DFT results

Task: estimate the r2SCAN+rVV10 result for Rb2SrI3Br (Immm).
Answer: 4p-projected electron count per Rb site in the occupied bands 6.0, band center ε_4p − E_VBM of occupied Rb states -10.06 eV, 5p-projected electron count per I site in the occupied bands 5.8, band center ε_5p − E_VBM of occupied I states -0.78 eV, 4p-projected electron count per Br site in the occupied bands 5.8 and band center ε_4p − E_VBM of occupied Br states -1.81 eV

Q: What does r2SCAN give for HfCoAs2 (P4/nmm)?
A: The 5d-projected electron count per Hf site in the occupied bands is 3.1, the occupied Hf 5d band center relative to the Fermi level is -3.54 eV, the 3d-projected electron count per Co site in the occupied bands is 7.9, the occupied Co 3d band center relative to the Fermi level is -2.08 eV, the 4s-projected electron count per As site in the occupied bands is 1.6 and the occupied As 4s band center relative to the Fermi level is -12.02 eV.

Q: What does r2SCAN give for ordered Mg1.5Zn1.5Ga4 (Immm, No. 71)?
A: The 3d-projected electron count per Zn site in the occupied bands is 10, the occupied Zn 3d band center relative to the Fermi level is -8.04 eV, the 4s-projected electron count per Ga site in the occupied bands is 1.2, the occupied Ga 4s band center relative to the Fermi level is -6.61 eV, the 4p-projected electron count per Ga site in the occupied bands is 2.6 and the occupied Ga 4p band center relative to the Fermi level is -3.93 eV.

Task: estimate the r2SCAN result for F5LaZn (C2/c, No. 15).
Answer: 5d-projected electron count per La site in the occupied bands 0.9, band center ε_5d − E_VBM of occupied La states -3.06 eV, 4f-projected electron count per La site in the occupied bands 0.2, band center ε_4f − E_VBM of occupied La states -2.34 eV, 3d-projected electron count per Zn site in the occupied bands 10 and band center ε_3d − E_VBM of occupied Zn states -2.88 eV

Q: What does r2SCAN give for Al3Au4Ca2Mg (P-4m2, No. 115)?
A: The 5d-projected electron count per Au site in the occupied bands is 9.7, the occupied Au 5d band center relative to the Fermi level is -5.37 eV, the 3p-projected electron count per Al site in the occupied bands is 2.8 and the occupied Al 3p band center relative to the Fermi level is -3.02 eV.

Q: What does r2SCAN+rVV10 give for C14H11Br2N3O2 (P-1)?
A: The 2p-projected electron count per C site in the occupied bands is 2.7, the band center ε_2p − E_VBM of occupied C states is -5.19 eV, the 1s-projected electron count per H site in the occupied bands is 0.7, the band center ε_1s − E_VBM of occupied H states is -5.94 eV, the 2p-projected electron count per O site in the occupied bands is 4.3 and the band center ε_2p − E_VBM of occupied O states is -4.72 eV.

Q: What does r2SCAN+U+rVV10 give for MnC2O4·2H2O (C2/c)?
A: The 3d-projected electron count per Mn site in the occupied bands is 5.2, the band center ε_3d − E_VBM of occupied Mn states is -2.06 eV, the 1s-projected electron count per H site in the occupied bands is 0.4, the band center ε_1s − E_VBM of occupied H states is -8.18 eV, the 2p-projected electron count per C site in the occupied bands is 1.9 and the band center ε_2p − E_VBM of occupied C states is -7.55 eV.

Q: What does r2SCAN+rVV10 give for AsCl3F6 (P2_1/c, No. 14)?
A: The 2p-projected electron count per F site in the occupied bands is 5.5 and the band center ε_2p − E_VBM of occupied F states is -2.98 eV.

Task: estimate the r2SCAN+rVV10 result for La6CBi2N (Fm-3m).
Answer: 6s-projected electron count per Bi site in the occupied bands 1.6, occupied Bi 6s band center relative to the Fermi level -11.21 eV, 6p-projected electron count per Bi site in the occupied bands 3.6, occupied Bi 6p band center relative to the Fermi level -2.87 eV, 2p-projected electron count per N site in the occupied bands 3.9 and occupied N 2p band center relative to the Fermi level -3.29 eV

Task: estimate the r2SCAN result for Ba6Au3O (Cmc21).
Answer: 5p-projected electron count per Ba site in the occupied bands 5.9, occupied Ba 5p band center relative to the Fermi level -14.36 eV, 5d-projected electron count per Au site in the occupied bands 9.9, occupied Au 5d band center relative to the Fermi level -4.68 eV, 2p-projected electron count per O site in the occupied bands 5.3 and occupied O 2p band center relative to the Fermi level -3.79 eV

Task: estimate the r2SCAN result for CuHfInSe4 (Imma, No. 74).
Answer: 3d-projected electron count per Cu site in the occupied bands 9.8, band center ε_3d − E_VBM of occupied Cu states -1.60 eV, 5s-projected electron count per In site in the occupied bands 1.0, band center ε_5s − E_VBM of occupied In states -6.30 eV, 5p-projected electron count per In site in the occupied bands 1.6 and 5d-projected electron count per Hf site in the occupied bands 2.5

Task: estimate the r2SCAN result for Sc2NiCuGa4 (Amm2).
Answer: 3d-projected electron count per Sc site in the occupied bands 1.9, occupied Sc 3d band center relative to the Fermi level -2.14 eV, 3d-projected electron count per Ni site in the occupied bands 8.8, occupied Ni 3d band center relative to the Fermi level -2.22 eV, 3d-projected electron count per Cu site in the occupied bands 9.6 and occupied Cu 3d band center relative to the Fermi level -3.96 eV

Q: What does r2SCAN give for AlBiC2Hf4 (P-6m2, No. 187)?
A: The 5d-projected electron count per Hf site in the occupied bands is 3.0, the occupied Hf 5d band center relative to the Fermi level is -3.10 eV, the 3p-projected electron count per Al site in the occupied bands is 2.2, the occupied Al 3p band center relative to the Fermi level is -2.33 eV, the 2p-projected electron count per C site in the occupied bands is 3.3 and the occupied C 2p band center relative to the Fermi level is -3.88 eV.

Task: estimate the r2SCAN+U result for MnNaO6Si2 (C2/c, No. 15).
Answer: 3d-projected electron count per Mn site in the occupied bands 4.9, band center ε_3d − E_VBM of occupied Mn states -3.73 eV, 3p-projected electron count per Si site in the occupied bands 0.9, band center ε_3p − E_VBM of occupied Si states -5.60 eV, 2p-projected electron count per O site in the occupied bands 5.2 and band center ε_2p − E_VBM of occupied O states -3.78 eV

Q: What does r2SCAN give for LaAgIn6 (P4/mmm)?
A: The 5d-projected electron count per La site in the occupied bands is 1.9, the occupied La 5d band center relative to the Fermi level is -2.11 eV, the 4f-projected electron count per La site in the occupied bands is 0.2, the occupied La 4f band center relative to the Fermi level is -1.01 eV, the 4d-projected electron count per Ag site in the occupied bands is 9.7 and the occupied Ag 4d band center relative to the Fermi level is -5.61 eV.

Q: What does r2SCAN+U give for Co3Mn3Nb2O16 (P1, No. 1)?
A: The 3d-projected electron count per Co site in the occupied bands is 7.1, the band center ε_3d − E_VBM of occupied Co states is -2.58 eV, the 3d-projected electron count per Mn site in the occupied bands is 4.8, the band center ε_3d − E_VBM of occupied Mn states is -3.94 eV, the 4d-projected electron count per Nb site in the occupied bands is 2.5 and the band center ε_4d − E_VBM of occupied Nb states is -4.17 eV.